First-principles data

Q: What does HSE give for Si<sub>Ga</sub>–O<sub>i</sub> in monoclinic Ga<sub>2</sub>O<sub>3</sub> (charge 0, spin 1/2, on the Ga site with 4 O at a mean 1.84 Å, about C1 symmetry, nucleus: Ga with 6 O at 1.92 to 2.09 Å, 3.38 Å from the atom with the most spin) (remark: this charge is never the stable one; the isotropic part lacks core polarization)?
A: The gallium-69 hyperfine parameter along the principal axis of weakest coupling is -21.6 MHz, the ⁶⁹Ga principal hyperfine coupling constant (second largest in magnitude) is -24.2 MHz and the ⁶⁹Ga A-tensor eigenvalue of largest magnitude is -24.5 MHz.

Q: What does HSE give for B<sub>Ga</sub>–N<sub>i</sub> in wurtzite GaN (space group P6<sub>3</sub>mc, no. 186) (charge +1, spin 1, about Cs symmetry, nucleus: Ga with 4 N at 1.90 to 1.96 Å, 2.74 Å from the atom with the most spin, mean of 2 alike) (remark: the isotropic part lacks core polarization)?
A: The gallium-69 hyperfine parameter along the principal axis of weakest coupling is 44.8 MHz, the ⁶⁹Ga principal hyperfine coupling constant (second largest in magnitude) is 45.0 MHz and the ⁶⁹Ga A-tensor eigenvalue of largest magnitude is 77.2 MHz.

Q: What does HSE give for Sn on In's site next to Zn on Ga's site in InGaZnO4 (space group P2/m) (Ga and Zn ordered in rows, charge +1, spin 1/2, on the In site with 6 O at a mean 2.19 Å, about Cs symmetry, nucleus: Ga with 5 O at 1.89 to 2.00 Å, 1.94 Å from the atom with the most spin) (remark: the isotropic part lacks core polarization)?
A: The gallium-69 hyperfine parameter along the principal axis of weakest coupling is -66.5 MHz, the ⁶⁹Ga principal hyperfine coupling constant (second largest in magnitude) is -68.8 MHz and the ⁶⁹Ga A-tensor eigenvalue of largest magnitude is -70.8 MHz.